Computed values

Cs3KAg4O4 (Imm2) | HSE06 (remark: doubtful: it includes the strain energy of another functional's geometry) | CsAgO–KAgO mixing energy (I4/mmm endmembers as reference): 12.94 meV/atom